Calculated properties

Ca2HgI4 (R-3m) / HISS+SOC / effective mass of electrons: 0.72 m_0
Na3Cu3P2Se4S4 (P1) / PBEsol / effective mass of electrons: 0.25 m_0
Y16Sc3Al5O36 (P1) / PBEsol / effective mass of electrons: 0.56 m_0
Sr2Pb4Te3Se3 (C2/m) / r2SCAN / effective mass of electrons: 0.20 m_0
Sr2ScO3F (P4/nmm) / PBEsol / effective mass of electrons: 0.45 m_0
Na2CdSiS4 (I-42m) / LDA / effective mass of electrons: 0.28 m_0
ZnHgGe2P3As (P1) / HSE06 / effective mass of electrons: 0.09 m_0
Zn5S2SeTe2 (I-4m2) / r2SCAN / effective mass of electrons: 0.15 m_0
CdSiPAs (Cc) / r2SCAN / effective mass of electrons: 0.35 m_0
SrTiO3 (R3m) / LDA / effective mass of electrons: 0.52 m_0; vs experimental value: SrTiO3 (Pm-3m): electron mass 1.3 m_e (density-of-states, degenerate n-type, Schottky barrier tunnelling)
Hg4N2ICl (P63/mmc) / r2SCAN / effective mass of electrons: 0.26 m_0
Mg3ZnBi2Sb2N8 (P1) / r2SCAN / effective mass of electrons: 0.62 m_0
Pb4MgSe3S2 (P1) / PBEsol (remark: doubtful) / effective mass of electrons: 0.20 m_0
BeZn3S2Se2 (R3m) / r2SCAN+D3(BJ)-ATM / effective mass of electrons: 0.20 m_0
CrAlSe3 (P21/m) / revTPSS (remark: doubtful) / effective mass of electrons: 1.44 m_0
HfZrS2Se2 (Cm) / r2SCAN+D3(BJ) (remark: doubtful) / effective mass of electrons: 0.60 m_0
PbMn2Cl6 (P-31m) / SOGGA / effective mass of electrons: 1.37 m_0
Mg4Te3S (Cm) / LAK / effective mass of electrons: 0.30 m_0
SrH2S2 (P-3m1), sheet, 1 layer / r2SCAN+D4 (remark: doubtful) / effective mass of electrons: 0.78 m_0
LiCN4H2O (P-1), sheet, 1 layer / PBEsol+D3 / effective mass of electrons: 4.12 m_0
In2Al3P4Sb (R3m) / LAK / effective mass of electrons: 0.39 m_0
ZnSc2SnN4 (Pm) / PBEsol / effective mass of electrons: 0.18 m_0
InGa3Se3S (Pm), sheet, 1 layer / rev-vdW-DF2 / effective mass of electrons: 0.18 m_0
Cs2NiBr5 (I4mm) / HSE06 / effective mass of electrons: 1.72 m_0